DFT results

crystal & system & functional & remark & result \\
\hline
•N≡Ga2Al dangling bond with an added F, near the interface of Si$_3$N$_4$ on polar-face Al$_{0.25}$Ga$_{0.75}$N & 1.1 Å from the Si$_3$N$_4$/N-face Al$_{0.25}$Ga$_{0.75}$N(000-1) interface (interface 2), on the Al$_{0.25}$Ga$_{0.75}$N side & TASK & one site in one model; a lower structure may be missing; the passivant doesn't stay bonded at the defect; the defect moves or rebonds away from this site; a nearby site is lower; a lower state of another sort isn't counted; its depth differs with its charge; the same calculation in HSE06 missed its lab check & E(0/-1) − E$_V$, with E$_V$ of Al$_{0.25}$Ga$_{0.75}$N 0.28 eV \\
Mg_Ga near the Al$_2$O$_3$/Al$_{0.25}$Ga$_{0.75}$N(0001) interface & 3.5 Å from the Al$_2$O$_3$/Ga-face Al$_{0.25}$Ga$_{0.75}$N(0001) interface (interface 1), on the Al$_{0.25}$Ga$_{0.75}$N side & TASK & one site in one model; one charge is only metastable; involves a charge at which the stack's own anions bond to each other; the same calculation in HSE06 missed its lab check & E(+1/0) − E$_V$, with E$_V$ of Al$_{0.25}$Ga$_{0.75}$N -0.81 eV \\
Ga vacancy near the interface of SiO$_2$ on the polar faces of Al$_{0.25}$Ga$_{0.75}$N & 1.2 Å into Al$_{0.25}$Ga$_{0.75}$N from interface 2, N-polarity (000-1) face of Al$_{0.25}$Ga$_{0.75}$N touching SiO$_2$, 4 bonds to N & TASK & one site in one model; includes a wider rearrangement of the stack; not converged with the cell's size; the same calculation in HSE06 missed its lab check & E(+2/+1) − E$_V$, with E$_V$ of Al$_{0.25}$Ga$_{0.75}$N 1.73 eV \\